DFT results

crystal; space group; system; functional; remark; result; experiment
BaIn2Si2; P4mm; -; TPSS; -; theoretical bandgap energy 0.00 eV; -
monoclinic PtPd2NiGe4; Pm; -0.75% biaxial strain in the (001) plane; DFT-PBE; -; "a-axis length 5.676 Å; b-axis length 3.606 Å; c 6.218 Å; ρ_calc 9.878 g/cm^3; mean distance to the closest neighbouring atom 2.468 Å; d_min(Ni–first shell) 2.439 Å"; -
monoclinic Ge3Si3N8; C2; -; DFT-PBE; -; effective mass of electrons 0.34 m0; -
rhombohedral Zn2SnGeO6; R3; -1.6% biaxial strain in the (0001) plane; rigid-ion Morse (force field); -; atomic volume 10.0 Å³/atom; -
tetragonal BaPbSn2O6; I-42m; -1.5% biaxial strain in the (001) plane; DFT-PBE; -; effective mass of electrons 0.48 m0; -
hexagonal Ag3Sn; P-6m2; at 2.5 GPa; WC; -; theoretical bandgap energy 0.00 eV; Ag3Sn (Pmmn) at ambient pressure: band gap = 0 eV (a metal, no gap)
L12 Ni3Ge; Pm-3m; on the lattice of Ni3Si; DFT-PBE; -; wavenumber of the lowest-lying optical phonon at the Brillouin zone centre (negative if imaginary) 185.5 cm-1; -
tetragonal HfSnSi2O8; I-4m2; -; SevenNet-l3i5 (machine-learned potential); -; c44 84.09 GPa; -
tetragonal PbCd2F6; I4/mmm; -; DFT-PBEsol; doubtful; wavenumber of the lowest-lying optical phonon at the Brillouin zone centre (negative if imaginary) -94.40 cm-1; -
orthorhombic CdTe5; Pmna; +1% uniaxial strain along [010], other dimensions held; PBE+D3(BJ); doubtful; strain-induced change in total energy 0.833 meV/atom; -
orthorhombic SbScS2Te; Imm2; -; DFT-PBE; -; atomic volume 32.3 Å³/atom; -
trigonal ZrTaAl2; P3m1; on the lattice of TiTaAl2; DFT-PBE; -; mean density of states in a window of roughly ±0.4 eV centred on E_F 0.765 states/eV per atom; -